Computed values

1. hydroxylated (101) face of α-cristobalite SiO2 with 4.9 OH nm⁻² present as single silanols, band of the O-H stretch of OH bonded to Si (one mode per cell) at the reacting site before the step Ga-O-H* + HfCl4 → Ga-O-HfCl3* + HCl (earlier: GaMe3 binds at O-H and loses Me as CH4, then H2O replaces the grafted group's Me with OH, releasing CH4 (twice)), 1.6 nm² supercell: PBEsol (remark: not checked against measurements; another conformer than in r2SCAN+rVV10) integrated IR absorption intensity per cell, polarised along the surface normal 0.8 km/mol